Relaxed structures from a DFT study of a neutral Te atom on Si's site in clean Si(001)-2×1, with its top layer of Sb

They can include metastable forms and reference structures, such as a clean host or a free molecule. Learned potentials proposed many of the starting structures, and made any amorphous part.

A slab (H32Sb16Si207Te), relaxed in r2SCAN+rVV10 with the first 64 atoms held:
256
Lattice="15.3748 0 0 0 15.3748 0 0 0 32.5" pbc="T T F"
H 1.133 1.922 6
H 2.711 1.922 6
H 4.977 1.922 6
H 6.554 1.922 6
H 8.82 1.922 6
H 10.398 1.922 6
H 12.664 1.922 6
H 14.242 1.922 6
H 1.133 5.766 6
H 2.711 5.766 6
H 4.977 5.766 6
H 6.554 5.766 6
H 8.82 5.766 6
H 10.398 5.766 6
H 12.664 5.766 6
H 14.242 5.766 6
H 1.133 9.609 6
H 2.711 9.609 6
H 4.977 9.609 6
H 6.554 9.609 6
H 8.82 9.609 6
H 10.398 9.609 6
H 12.664 9.609 6
H 14.242 9.609 6
H 1.133 13.453 6
H 2.711 13.453 6
H 4.977 13.453 6
H 6.554 13.453 6
H 8.82 13.453 6
H 10.398 13.453 6
H 12.664 13.453 6
H 14.242 13.453 6
Si 0 1.922 6.968
Si 3.844 1.922 6.968
Si 7.687 1.922 6.968
Si 11.531 1.922 6.968
Si 0 5.766 6.968
Si 3.844 5.766 6.968
Si 7.687 5.766 6.968
Si 11.531 5.766 6.968
Si 0 9.609 6.968
Si 3.844 9.609 6.968
Si 7.687 9.609 6.968
Si 11.531 9.609 6.968
Si 0 13.453 6.968
Si 3.844 13.453 6.968
Si 7.687 13.453 6.968
Si 11.531 13.453 6.968
Si 0 0 8.327
Si 3.844 0 8.327
Si 7.687 0 8.327
Si 11.531 0 8.327
Si 0 3.844 8.327
Si 3.844 3.844 8.327
Si 7.687 3.844 8.327
Si 11.531 3.844 8.327
Si 0 7.687 8.327
Si 3.844 7.687 8.327
Si 7.687 7.687 8.327
Si 11.531 7.687 8.327
Si 0 11.531 8.327
Si 3.844 11.531 8.327
Si 7.687 11.531 8.327
Si 11.531 11.531 8.327
Si 1.922 0 9.681
Si 5.766 0 9.685
Si 9.609 0 9.681
Si 13.453 0 9.679
Si 1.922 3.843 9.682
Si 5.766 3.843 9.687
Si 9.609 3.843 9.682
Si 13.453 3.843 9.687
Si 1.922 7.687 9.683
Si 5.766 7.687 9.688
Si 9.609 7.687 9.683
Si 13.453 7.687 9.687
Si 1.922 11.532 9.682
Si 5.766 11.532 9.687
Si 9.609 11.532 9.682
Si 13.453 11.532 9.687
Si 1.921 1.921 11.039
Si 5.766 1.92 11.048
Si 9.61 1.92 11.039
Si 13.453 1.916 11.041
Si 1.921 5.765 11.039
Si 5.766 5.764 11.048
Si 9.61 5.765 11.039
Si 13.453 5.766 11.048
Si 1.921 9.61 11.039
Si 5.766 9.611 11.048
Si 9.61 9.61 11.039
Si 13.453 9.609 11.048
Si 1.921 13.454 11.039
Si 5.765 13.455 11.048
Si 9.609 13.454 11.039
Si 13.452 13.458 11.041
Si 0.001 1.916 12.398
Si 3.838 1.919 12.402
Si 7.693 1.919 12.403
Si 11.53 1.916 12.397
Si 0.005 5.765 12.403
Si 3.839 5.764 12.402
Si 7.693 5.764 12.402
Si 11.526 5.765 12.403
Si 0.005 9.61 12.403
Si 3.838 9.611 12.402
Si 7.693 9.611 12.402
Si 11.526 9.61 12.403
Si 0.001 13.458 12.397
Si 3.838 13.455 12.403
Si 7.693 13.456 12.402
Si 11.529 13.458 12.398
Si 0.009 0 13.765
Si 3.836 0 13.766
Si 7.695 0 13.766
Si 11.522 0 13.765
Si 0.002 3.836 13.753
Si 3.834 3.84 13.759
Si 7.698 3.84 13.76
Si 11.53 3.836 13.752
Si 0.009 7.687 13.763
Si 3.834 7.687 13.758
Si 7.698 7.687 13.758
Si 11.522 7.688 13.763
Si 0.001 11.539 13.752
Si 3.833 11.534 13.76
Si 7.697 11.535 13.76
Si 11.529 11.539 13.753
Si 1.924 0 15.145
Si 5.766 0 15.109
Si 9.607 0 15.146
Si 13.453 0 15.106
Si 1.913 3.83 15.125
Si 5.766 3.837 15.1
Si 9.62 3.829 15.126
Si 13.453 3.843 15.104
Si 1.924 7.688 15.141
Si 5.766 7.687 15.096
Si 9.607 7.687 15.141
Si 13.453 7.688 15.106
Si 1.911 11.546 15.126
Si 5.765 11.538 15.1
Si 9.618 11.544 15.126
Si 13.453 11.532 15.104
Si 5.766 5.762 16.443
Si 5.765 9.613 16.444
Si 1.925 1.922 16.513
Si 5.766 1.923 16.463
Si 9.607 1.921 16.513
Si 13.453 1.923 16.458
Si 1.909 5.752 16.49
Si 9.625 5.751 16.489
Si 13.454 5.765 16.459
Si 1.907 9.624 16.489
Si 9.622 9.622 16.491
Si 13.452 9.61 16.459
Si 1.924 13.454 16.513
Si 5.765 13.452 16.463
Si 9.606 13.453 16.513
Si 13.453 13.452 16.458
Si 11.558 1.923 17.843
Si 15.348 1.924 17.842
Si 3.859 5.725 17.804
Si 7.674 5.722 17.802
Si 11.558 5.765 17.846
Si 15.35 5.766 17.847
Si 7.671 9.649 17.806
Si 11.557 9.609 17.847
Si 15.348 9.611 17.846
Si 3.858 9.652 17.802
Si 11.558 13.451 17.843
Si 15.348 13.452 17.843
Si 3.875 1.92 17.853
Si 7.656 1.918 17.852
Si 3.875 13.457 17.853
Si 7.655 13.455 17.853
Si 3.657 7.69 19.016
Si 7.872 7.683 19.018
Si 3.891 0.001 19.219
Si 7.641 -0.001 19.219
Si 11.568 0 19.199
Si 15.338 0 19.198
Si 3.89 3.842 19.216
Si 7.641 3.841 19.215
Si 11.572 3.844 19.205
Si 15.333 3.845 19.205
Si 11.58 7.687 19.208
Si 15.326 7.689 19.207
Si 3.891 11.533 19.215
Si 7.641 11.533 19.218
Si 11.573 11.53 19.205
Si 15.334 11.531 19.206
Si 1.921 0.001 20.482
Si 9.61 0 20.482
Si 1.921 3.843 20.482
Si 9.61 3.843 20.482
Si 1.889 7.69 20.51
Si 9.642 7.686 20.51
Si 1.922 11.533 20.482
Si 9.611 11.532 20.483
Si 13.454 0.001 20.629
Si 13.453 3.844 20.647
Si 13.453 7.688 20.641
Si 13.453 11.532 20.647
Si 5.766 0.001 20.676
Si 5.766 3.816 20.671
Te 5.765 7.69 20.709
Si 5.765 11.561 20.672
Si 1.92 1.923 21.81
Si 9.614 1.921 21.809
Si 1.927 5.757 21.822
Si 9.603 5.755 21.824
Si 1.929 9.621 21.824
Si 9.604 9.619 21.823
Si 1.918 13.454 21.809
Si 9.611 13.453 21.81
Si 13.454 1.914 22.028
Si 13.454 5.771 22.035
Si 13.453 9.605 22.035
Si 13.452 13.462 22.028
Si 5.767 1.919 22.075
Si 5.765 13.457 22.076
Si 5.768 5.489 22.318
Si 5.765 9.893 22.324
Si 0.101 1.918 23.258
Si 3.719 1.932 23.284
Si 7.815 1.932 23.285
Si 11.433 1.915 23.259
Si 0.102 5.765 23.271
Si 11.431 5.762 23.272
Si 0.101 9.615 23.272
Si 11.43 9.61 23.271
Si 3.717 13.445 23.286
Si 7.813 13.442 23.285
Si 0.098 13.46 23.258
Si 11.431 13.459 23.258
Si 3.686 5.742 23.354
Si 7.847 5.736 23.358
Si 3.684 9.64 23.359
Si 7.847 9.637 23.357
Sb 0.433 0.002 24.947
Sb 11.096 -0.001 24.948
Sb 3.38 0.002 24.958
Sb 8.149 0 24.957
Sb 0.37 3.831 24.956
Sb 3.318 3.813 25.01
Sb 8.222 3.809 25.014
Sb 11.168 3.828 24.956
Sb 0.412 7.69 24.96
Sb 3.365 7.69 25.009
Sb 8.165 7.686 25.009
Sb 11.118 7.686 24.96
Sb 0.364 11.549 24.957
Sb 11.167 11.545 24.955
Sb 3.311 11.568 25.015
Sb 8.22 11.564 25.013

A slab (H32Sb16Si207Te), relaxed in r2SCAN+rVV10 with the first 64 atoms held:
256
Lattice="15.3748 0 0 0 15.3748 0 0 0 32.5" pbc="T T F"
H 1.133 1.922 6
H 2.711 1.922 6
H 4.977 1.922 6
H 6.554 1.922 6
H 8.82 1.922 6
H 10.398 1.922 6
H 12.664 1.922 6
H 14.242 1.922 6
H 1.133 5.766 6
H 2.711 5.766 6
H 4.977 5.766 6
H 6.554 5.766 6
H 8.82 5.766 6
H 10.398 5.766 6
H 12.664 5.766 6
H 14.242 5.766 6
H 1.133 9.609 6
H 2.711 9.609 6
H 4.977 9.609 6
H 6.554 9.609 6
H 8.82 9.609 6
H 10.398 9.609 6
H 12.664 9.609 6
H 14.242 9.609 6
H 1.133 13.453 6
H 2.711 13.453 6
H 4.977 13.453 6
H 6.554 13.453 6
H 8.82 13.453 6
H 10.398 13.453 6
H 12.664 13.453 6
H 14.242 13.453 6
Si 0 1.922 6.968
Si 3.844 1.922 6.968
Si 7.687 1.922 6.968
Si 11.531 1.922 6.968
Si 0 5.766 6.968
Si 3.844 5.766 6.968
Si 7.687 5.766 6.968
Si 11.531 5.766 6.968
Si 0 9.609 6.968
Si 3.844 9.609 6.968
Si 7.687 9.609 6.968
Si 11.531 9.609 6.968
Si 0 13.453 6.968
Si 3.844 13.453 6.968
Si 7.687 13.453 6.968
Si 11.531 13.453 6.968
Si 0 0 8.327
Si 3.844 0 8.327
Si 7.687 0 8.327
Si 11.531 0 8.327
Si 0 3.844 8.327
Si 3.844 3.844 8.327
Si 7.687 3.844 8.327
Si 11.531 3.844 8.327
Si 0 7.687 8.327
Si 3.844 7.687 8.327
Si 7.687 7.687 8.327
Si 11.531 7.687 8.327
Si 0 11.531 8.327
Si 3.844 11.531 8.327
Si 7.687 11.531 8.327
Si 11.531 11.531 8.327
Si 1.922 0.001 9.681
Si 5.766 0.001 9.686
Si 9.609 0.001 9.681
Si 13.453 0.002 9.685
Si 1.922 3.843 9.682
Si 5.766 3.843 9.687
Si 9.609 3.843 9.682
Si 13.453 3.843 9.688
Si 1.922 7.687 9.682
Si 5.766 7.686 9.687
Si 9.609 7.687 9.682
Si 13.453 7.686 9.687
Si 1.922 11.532 9.682
Si 5.766 11.532 9.687
Si 9.609 11.532 9.682
Si 13.453 11.532 9.687
Si 1.922 1.921 11.039
Si 5.766 1.921 11.049
Si 9.609 1.921 11.039
Si 13.453 1.921 11.049
Si 1.921 5.764 11.038
Si 5.766 5.764 11.048
Si 9.61 5.764 11.038
Si 13.453 5.764 11.049
Si 1.922 9.609 11.037
Si 5.766 9.609 11.046
Si 9.61 9.609 11.037
Si 13.453 9.608 11.046
Si 1.921 13.455 11.038
Si 5.765 13.455 11.047
Si 9.609 13.455 11.038
Si 13.453 13.457 11.045
Si 0.006 1.92 12.403
Si 3.839 1.921 12.403
Si 7.692 1.921 12.403
Si 11.525 1.92 12.403
Si 0.006 5.762 12.403
Si 3.838 5.762 12.401
Si 7.693 5.762 12.401
Si 11.525 5.762 12.403
Si 0.005 9.608 12.4
Si 3.839 9.609 12.4
Si 7.693 9.609 12.4
Si 11.526 9.609 12.4
Si 0.004 13.458 12.399
Si 3.838 13.458 12.401
Si 7.692 13.458 12.401
Si 11.527 13.459 12.399
Si 0.011 0.001 13.767
Si 3.836 0.002 13.767
Si 7.695 0.002 13.767
Si 11.52 0.001 13.767
Si 0.009 3.84 13.763
Si 3.835 3.842 13.764
Si 7.696 3.842 13.764
Si 11.522 3.84 13.763
Si 0.008 7.685 13.76
Si 3.833 7.686 13.757
Si 7.698 7.686 13.757
Si 11.523 7.686 13.76
Si 0.004 11.535 13.751
Si 3.834 11.534 13.755
Si 7.697 11.534 13.755
Si 11.527 11.535 13.751
Si 1.925 0.004 15.147
Si 5.766 0.006 15.11
Si 9.606 0.004 15.147
Si 13.453 0 15.104
Si 1.922 3.833 15.141
Si 5.766 3.837 15.106
Si 9.609 3.833 15.141
Si 13.453 3.838 15.104
Si 1.922 7.684 15.137
Si 5.765 7.682 15.094
Si 9.609 7.684 15.136
Si 13.453 7.682 15.102
Si 1.915 11.542 15.123
Si 5.765 11.542 15.094
Si 9.615 11.543 15.123
Si 13.453 11.53 15.098
Si 5.765 9.613 16.431
Si 13.453 9.606 16.449
Si 1.931 1.921 16.524
Si 5.765 1.924 16.472
Si 9.6 1.921 16.524
Si 13.453 1.92 16.459
Si 1.914 5.759 16.503
Si 5.766 5.764 16.451
Si 9.617 5.759 16.503
Si 13.453 5.76 16.454
Si 1.906 9.621 16.481
Si 9.624 9.62 16.481
Si 13.453 13.449 16.451
Si 1.925 13.451 16.506
Si 5.766 13.456 16.459
Si 9.607 13.451 16.506
Si 11.558 1.919 17.844
Si 15.348 1.919 17.845
Si 3.869 5.731 17.83
Si 7.663 5.732 17.831
Si 11.561 5.754 17.843
Si 15.346 5.755 17.843
Si 11.558 9.607 17.835
Si 15.347 9.607 17.835
Si 3.86 9.656 17.796
Si 7.67 9.656 17.797
Si 11.558 13.448 17.834
Si 15.349 13.448 17.834
Si 3.873 13.467 17.846
Si 7.658 13.467 17.845
Si 3.88 1.929 17.869
Si 7.651 1.929 17.868
Si 3.744 7.713 19.073
Si 7.785 7.713 19.075
Si 3.897 0 19.224
Si 7.634 0 19.223
Si 3.905 3.846 19.247
Si 7.626 3.846 19.247
Si 11.568 3.838 19.208
Si 15.337 3.838 19.208
Si 11.575 7.682 19.191
Si 15.33 7.682 19.192
Si 3.878 11.54 19.203
Si 7.653 11.541 19.203
Si 11.574 11.527 19.193
Si 15.332 11.527 19.194
Si 11.566 15.365 19.194
Si 15.34 15.365 19.194
Si 1.922 -0.001 20.479
Si 9.609 -0.001 20.479
Si 1.921 3.833 20.491
Si 9.61 3.833 20.491
Si 1.898 7.667 20.5
Si 9.633 7.666 20.5
Si 1.916 11.527 20.474
Si 9.615 11.527 20.474
Si 13.453 3.838 20.643
Si 13.452 7.687 20.627
Si 5.766 11.535 20.639
Si 13.453 11.525 20.636
Si 13.453 15.357 20.619
Si 5.766 3.81 20.721
Te 5.765 7.508 20.723
Si 5.766 15.357 20.687
Si 1.919 1.911 21.821
Si 9.613 1.91 21.821
Si 1.931 5.742 21.833
Si 9.6 5.742 21.834
Si 1.922 9.604 21.799
Si 9.611 9.604 21.8
Si 1.921 13.448 21.799
Si 9.609 13.448 21.799
Si 13.453 1.893 22.008
Si 13.453 5.775 22.019
Si 13.453 9.603 22.025
Si 13.453 13.445 22.026
Si 5.766 1.91 22.111
Si 5.766 9.719 22.144
Si 5.765 13.432 22.052
Si 5.765 4.774 22.885
Si 0.083 1.903 23.249
Si 11.448 1.902 23.249
Si 3.71 1.941 23.308
Si 7.823 1.941 23.307
Si 0.089 5.753 23.259
Si 11.442 5.752 23.259
Si 0.105 9.593 23.257
Si 3.701 9.581 23.299
Si 7.831 9.581 23.298
Si 11.427 9.592 23.258
Si 0.106 13.444 23.253
Si 3.725 13.444 23.265
Si 7.805 13.444 23.265
Si 11.424 13.443 23.252
Si 3.677 5.715 23.376
Si 7.853 5.716 23.375
Sb 0.254 3.817 24.949
Sb 11.276 3.816 24.949
Sb 0.432 11.52 24.935
Sb 11.099 11.521 24.936
Sb 0.419 15.36 24.94
Sb 11.111 15.359 24.94
Sb 3.191 3.806 25.032
Sb 8.339 3.805 25.032
Sb 0.398 7.678 24.951
Sb 3.354 7.677 25.003
Sb 8.178 7.677 25.002
Sb 11.135 7.677 24.951
Sb 3.377 11.53 24.956
Sb 8.154 11.529 24.956
Sb 3.366 15.359 24.953
Sb 8.165 15.359 24.953

A slab (H32Sb16Si207Te), relaxed in r2SCAN+rVV10 with the first 64 atoms held:
256
Lattice="15.3748 0 0 0 15.3748 0 0 0 32.5" pbc="T T F"
H 1.133 1.922 6
H 2.711 1.922 6
H 4.977 1.922 6
H 6.554 1.922 6
H 8.82 1.922 6
H 10.398 1.922 6
H 12.664 1.922 6
H 14.242 1.922 6
H 1.133 5.766 6
H 2.711 5.766 6
H 4.977 5.766 6
H 6.554 5.766 6
H 8.82 5.766 6
H 10.398 5.766 6
H 12.664 5.766 6
H 14.242 5.766 6
H 1.133 9.609 6
H 2.711 9.609 6
H 4.977 9.609 6
H 6.554 9.609 6
H 8.82 9.609 6
H 10.398 9.609 6
H 12.664 9.609 6
H 14.242 9.609 6
H 1.133 13.453 6
H 2.711 13.453 6
H 4.977 13.453 6
H 6.554 13.453 6
H 8.82 13.453 6
H 10.398 13.453 6
H 12.664 13.453 6
H 14.242 13.453 6
Si 0 1.922 6.968
Si 3.844 1.922 6.968
Si 7.687 1.922 6.968
Si 11.531 1.922 6.968
Si 0 5.766 6.968
Si 3.844 5.766 6.968
Si 7.687 5.766 6.968
Si 11.531 5.766 6.968
Si 0 9.609 6.968
Si 3.844 9.609 6.968
Si 7.687 9.609 6.968
Si 11.531 9.609 6.968
Si 0 13.453 6.968
Si 3.844 13.453 6.968
Si 7.687 13.453 6.968
Si 11.531 13.453 6.968
Si 0 0 8.327
Si 3.844 0 8.327
Si 7.687 0 8.327
Si 11.531 0 8.327
Si 0 3.844 8.327
Si 3.844 3.844 8.327
Si 7.687 3.844 8.327
Si 11.531 3.844 8.327
Si 0 7.687 8.327
Si 3.844 7.687 8.327
Si 7.687 7.687 8.327
Si 11.531 7.687 8.327
Si 0 11.531 8.327
Si 3.844 11.531 8.327
Si 7.687 11.531 8.327
Si 11.531 11.531 8.327
Si 1.922 0 9.674
Si 5.766 0 9.686
Si 9.609 0 9.68
Si 13.453 0 9.686
Si 1.922 3.844 9.681
Si 5.766 3.844 9.688
Si 9.609 3.843 9.682
Si 13.453 3.843 9.688
Si 1.922 7.687 9.681
Si 5.766 7.687 9.688
Si 9.609 7.687 9.682
Si 13.453 7.687 9.688
Si 1.922 11.531 9.681
Si 5.766 11.531 9.688
Si 9.609 11.532 9.682
Si 13.453 11.531 9.688
Si 1.923 1.917 11.03
Si 5.766 1.922 11.049
Si 9.61 1.92 11.038
Si 13.453 1.92 11.048
Si 1.922 5.766 11.037
Si 9.609 5.765 11.039
Si 1.922 9.609 11.037
Si 9.609 9.61 11.039
Si 1.921 13.457 11.03
Si 5.766 13.455 11.048
Si 9.609 13.455 11.038
Si 13.452 13.453 11.049
Si 5.766 5.766 11.051
Si 13.452 5.766 11.05
Si 5.766 9.609 11.05
Si 13.452 9.609 11.051
Si 0.011 1.918 12.396
Si 3.834 1.918 12.397
Si 7.695 1.921 12.404
Si 11.525 1.921 12.403
Si 0.007 5.766 12.402
Si 3.836 5.766 12.402
Si 7.695 5.767 12.404
Si 11.524 5.766 12.404
Si 0.007 9.609 12.402
Si 3.836 9.609 12.402
Si 7.695 9.609 12.404
Si 11.523 9.608 12.404
Si 0.01 13.457 12.397
Si 3.833 13.457 12.396
Si 7.694 13.454 12.403
Si 11.523 13.453 12.404
Si 0.019 3.837 13.75
Si 0.009 0.001 13.761
Si 3.834 0 13.761
Si 7.698 0.001 13.763
Si 11.52 -0.001 13.763
Si 3.827 3.838 13.752
Si 7.699 3.843 13.76
Si 11.522 3.842 13.759
Si 0.01 7.688 13.763
Si 3.833 7.687 13.763
Si 7.698 7.688 13.763
Si 11.521 7.687 13.763
Si 0.017 11.537 13.752
Si 3.825 11.538 13.751
Si 7.696 11.532 13.759
Si 11.519 11.532 13.76
Si 1.922 0 15.141
Si 5.766 0 15.101
Si 9.609 0 15.144
Si 13.452 0 15.102
Si 1.922 3.844 15.141
Si 5.758 3.834 15.084
Si 9.611 3.847 15.142
Si 13.465 3.833 15.083
Si 1.921 7.688 15.148
Si 5.766 7.688 15.1
Si 9.609 7.687 15.149
Si 13.452 7.687 15.101
Si 1.921 11.531 15.141
Si 5.754 11.542 15.084
Si 9.607 11.528 15.143
Si 13.461 11.542 15.083
Si 5.763 1.923 16.449
Si 13.457 1.922 16.448
Si 5.751 5.757 16.433
Si 13.471 5.756 16.432
Si 5.747 9.619 16.433
Si 13.468 9.619 16.433
Si 5.761 13.454 16.449
Si 13.454 13.453 16.449
Si 1.921 1.924 16.508
Si 9.609 1.927 16.511
Si 1.923 5.763 16.515
Si 9.611 5.761 16.519
Si 1.92 9.613 16.515
Si 9.606 9.613 16.519
Si 9.608 13.448 16.511
Si 1.922 13.452 16.508
Si 3.874 1.923 17.839
Si 7.655 1.923 17.839
Si 11.564 1.923 17.837
Si 15.344 1.922 17.84
Si 7.635 5.736 17.81
Si 11.587 5.731 17.806
Si 3.877 5.767 17.842
Si 15.343 5.764 17.842
Si 3.874 9.612 17.842
Si 7.631 9.643 17.808
Si 11.583 9.64 17.809
Si 15.34 9.609 17.842
Si 3.873 13.454 17.84
Si 7.654 13.453 17.837
Si 11.562 13.452 17.839
Si 15.344 13.453 17.839
Si 7.294 7.691 19.023
Si 11.935 7.684 19.013
Si 3.884 0.001 19.198
Si 7.639 0.001 19.197
Si 11.578 0 19.197
Si 15.333 0.001 19.198
Si 3.881 3.846 19.198
Si 7.632 3.842 19.202
Si 11.582 3.844 19.2
Si 15.337 3.842 19.199
Si 3.871 7.69 19.199
Si 15.347 7.687 19.199
Si 3.88 11.534 19.199
Si 7.634 11.531 19.201
Si 11.584 11.533 19.202
Si 15.336 11.53 19.198
Si 9.609 3.811 20.446
Te 9.611 7.691 20.4
Si 9.608 11.567 20.448
Si 1.921 0.001 20.472
Si 9.609 0.001 20.462
Si 1.921 3.844 20.473
Si 1.922 7.688 20.469
Si 1.921 11.533 20.473
Si 5.761 0 20.643
Si 13.455 0.001 20.643
Si 5.754 3.842 20.647
Si 13.461 3.842 20.647
Si 5.755 11.535 20.648
Si 13.462 11.535 20.647
Si 5.687 7.69 20.688
Si 13.532 7.686 20.688
Si 1.921 1.923 21.798
Si 9.608 1.911 21.801
Si 1.924 5.768 21.793
Si 1.919 9.609 21.794
Si 1.921 13.454 21.798
Si 9.609 13.466 21.802
Si 9.613 5.588 21.939
Si 9.6 9.791 21.942
Si 5.758 1.921 22.04
Si 13.461 1.921 22.041
Si 5.755 13.456 22.041
Si 13.459 13.456 22.04
Si 5.738 5.757 22.051
Si 13.478 5.756 22.054
Si 5.738 9.621 22.054
Si 13.478 9.62 22.051
Si 0.117 1.923 23.265
Si 3.727 1.919 23.264
Si 7.793 1.923 23.257
Si 11.424 1.922 23.257
Si 0.132 5.758 23.274
Si 3.713 5.759 23.274
Si 7.755 5.767 23.299
Si 11.464 5.762 23.303
Si 0.128 9.618 23.273
Si 3.71 9.619 23.274
Si 7.751 9.617 23.307
Si 11.46 9.611 23.299
Si 0.115 13.457 23.264
Si 3.725 13.454 23.265
Si 7.793 13.456 23.258
Si 11.424 13.454 23.258
Sb 8.134 0.002 24.943
Sb 11.083 0.002 24.942
Sb 0.447 0.002 24.95
Sb 3.395 0 24.95
Sb 0.453 3.837 24.958
Sb 3.4 3.835 24.956
Sb 8.123 3.828 24.964
Sb 11.086 3.824 24.967
Sb 0.448 7.688 24.951
Sb 3.394 7.689 24.951
Sb 8.137 7.689 24.969
Sb 11.08 7.687 24.968
Sb 0.442 11.542 24.956
Sb 3.389 11.54 24.958
Sb 11.093 11.549 24.965
Sb 8.129 11.556 24.97
